monoclinic Ba3Pd4Zn2 (C2/m) | r2SCAN meta-GGA | (ρλ)_max (worst transport axis): 51.2 ×10⁻¹⁶ Ω m²
RhGeRuO6 (P42nm) | r2SCAN meta-GGA | (ρλ)_max (worst transport axis): 120 ×10⁻¹⁶ Ω m² | transport spin polarization: 100 %